Simulation summary

PBEsol run on MnFe3 intermetallic in P4/mmm finished: electronic density of states near the Fermi level (within about 0.2 eV) = 1.031 states/eV per atom, mean Fermi speed = 2.506 10⁵ m/s, spin polarization near the Fermi level = 41.85 %, maximum spin magnetic moment on a single atom = 2.263 μ_B
WC run on IrCu2 intermetallic in P-3m1, (0001) slab, d_slab = 6.3 Å finished: electronic density of states near the Fermi level (within about 0.2 eV) = 0.939 states/eV per atom
HSE06 run on Au8Ge (gold germanide) in I4/mmm, (110) slab, d_slab = 18.5 Å finished: electronic density of states near the Fermi level (within about 0.2 eV) = 0.284 states/eV per atom
r2SCAN run on SrMgZn2Ge2 (strontium magnesium zinc germanide) in P-3m1, (11-20) slab, d_slab = 10.7 Å finished: electronic density of states near the Fermi level (within about 0.2 eV) = 0.103 states/eV per atom
SG4 run on Sc4PtCu2Al in R-3m finished: electronic density of states near the Fermi level (within about 0.2 eV) = 0.746 states/eV per atom
HSE06 run on LaCu2, (110) film, about 13 Å thick, with Ag for the outermost Cu finished: electronic density of states near the Fermi level (within about 0.2 eV) = 0.520 states/eV per atom
HSE06 run on PdCo2NiGe2 (palladium cobalt nickel germanide) in P3m1, (11-20) slab, d_slab = 4.0 Å finished: electronic density of states near the Fermi level (within about 0.2 eV) = 0.238 states/eV per atom, spin polarization near the Fermi level = 11.24 %, maximum spin magnetic moment on a single atom = 2.005 μ_B
r2SCAN+SOC run on ThPtAl intermetallic in P-62m, (10-10) slab, d_slab = 6.2 Å finished: electronic density of states near the Fermi level (within about 0.2 eV) = 0.915 states/eV per atom
OFR2 run on Ti4CO5 in C2/m, (100) slab, d_slab = 18.3 Å finished: electronic density of states near the Fermi level (within about 0.2 eV) = 0.344 states/eV per atom
HSE06 run on HfTiAg2 intermetallic in P4mm, (110) slab, d_slab = 9.4 Å finished: electronic density of states near the Fermi level (within about 0.2 eV) = 0.526 states/eV per atom
v2-sregTM run on Ti2MoNi intermetallic in P4/mmm finished: electronic density of states near the Fermi level (within about 0.2 eV) = 0.927 states/eV per atom
optPBE-vdW run on ScPdGa intermetallic, (001) thin film, ~8 Å thick, outermost Ga replaced by Al finished: electronic density of states near the Fermi level (within about 0.2 eV) = 0.788 states/eV per atom
LDA run on MoAlSb (molybdenum aluminum antimonide), (100) thin film, ~9 Å thick, outermost Al replaced by Ga finished: electronic density of states near the Fermi level (within about 0.2 eV) = 0.753 states/eV per atom
r2SCAN+rVV10 run on PdCrO4 (palladium chromium oxide) in Cmmm finished: electronic density of states near the Fermi level (within about 0.2 eV) = 0.390 states/eV per atom, spin polarization near the Fermi level = 94.12 %, maximum spin magnetic moment on a single atom = 2.134 μ_B
LDA run on SrPdP in I41md finished: electronic density of states near the Fermi level (within about 0.2 eV) = 0.442 states/eV per atom
HSE06 run on YAuCuIn intermetallic in F-43m finished: electronic density of states near the Fermi level (within about 0.2 eV) = 0.288 states/eV per atom, mean Fermi speed = 8.314 10⁵ m/s